Calculated properties

a mean-field microkinetic model on optB88-vdW//rev-vdW-DF2 (worse than guessing on published processes) gives the MoCp2H2/HCOOH thermal ALD process for Mo on Mo(111) (doses: 10 Pa for 2 s then 100 Pa for 10 s, with 5 s purges) (remark: this model missed its lab check; the precursor already loosens a ligand as it lands; the model has no sink for the precursor's carbon, so any that stays limits growth; saturation is unsure, as dense layers rebuild the surface; no growth of Mo, with solid C favoured; that may be false, as this functional puts deposition too far uphill) a net areal density of Mo atoms added per cycle at 100 °C of 0.00 atoms/nm².